Calculated properties

When Pt3Pd2In in Fddd (at 10 GPa) is calculated with DFT (PBEsol), the density of states within about 0.4 eV of the Fermi level is 0.790 states/eV per atom.
When triclinic In3TeSeS2 in No. 2 (P-1 order with 80% unlike pairs) is calculated with MS0, the density of states within about 0.4 eV of the Fermi level is 0.203 states/eV per atom.
When monoclinic Zr5TaRu8Ga2 in No. 10 (+2.4% biaxial strain in the (100) plane, other dimensions held) is calculated with DFT (PBEsol), the density of states within about 0.4 eV of the Fermi level is 0.327 states/eV per atom, the energy relative to the unstrained cell is 25.81 meV/atom and the mean in-plane stress, positive in tension is 10.24 GPa.
When tetragonal TiCoPtZn in No. 119 is calculated with DFT (LDA), the density of states within about 0.4 eV of the Fermi level is 0.697 states/eV per atom and the largest spin moment on one atom is 0.881 μB.
We ran vdW-DF3-opt1 on hexagonal TaTi2 in No. 194 and found that its density of states within about 0.4 eV of the Fermi level is 1.655 states/eV per atom.
When tetragonal ZrNi2SiGe in No. 107 is calculated with DFT (PBEsol), the density of states within about 0.4 eV of the Fermi level is 0.631 states/eV per atom.
When tetragonal Ti2NbMo5 in No. 139 is calculated with optB88-vdW, the density of states within about 0.4 eV of the Fermi level is 0.988 states/eV per atom.
When monoclinic CoPd2IrGe8 in No. 5 is calculated with DFT (PBEsol), the density of states within about 0.4 eV of the Fermi level is 0.315 states/eV per atom.
When monoclinic Zr4CoPt3Ge4 in No. 6 is calculated with DFT (r2SCAN), the density of states within about 0.4 eV of the Fermi level is 0.486 states/eV per atom.
We ran BEEF-vdW on monoclinic Ag3AuIn5Sn3 in No. 8 and found that its density of states within about 0.4 eV of the Fermi level is 0.380 states/eV per atom.
When trigonal FeCo9Pt2 in No. 156 is calculated with DFT (PBEsol), the density of states within about 0.4 eV of the Fermi level is 0.992 states/eV per atom, the spin polarisation near the Fermi level is -49.72 % and the largest spin moment on one atom is 2.643 μB.
We ran TM on hexagonal SiW2AlC2 in No. 194 and found that its density of states within about 0.4 eV of the Fermi level is 0.407 states/eV per atom.
When hexagonal Sc5Ge3 in No. 193 (-1.5% biaxial strain in the (0001) plane) is calculated with DFT (PBEsol) (remark: doubtful: the average over energy may be far from the value at the Fermi level itself, and can even change the other way), the density of states within about 0.4 eV of the Fermi level is 0.630 states/eV per atom.
We ran DFT (r2SCAN) on trigonal VPtS3Se in No. 156 (no spin) and found that its density of states within about 0.4 eV of the Fermi level is 0.439 states/eV per atom.
We ran DFT (LDA) on trigonal Ag2Cu7Sn3 in No. 156 and found that its density of states within about 0.4 eV of the Fermi level is 0.225 states/eV per atom.
When InB5P3As3 in Cm (+4.5% shear strain between [100] and [010]) is calculated with GFN1-xTB (tight binding) (remark: doubtful: it relaxed to a cell whose proportions differ from the given one's by over 8%), the density of states within about 0.4 eV of the Fermi level is 0.221 states/eV per atom, the energy relative to the unstrained cell is 5.952 meV/atom and the shear stress is 2.868 GPa.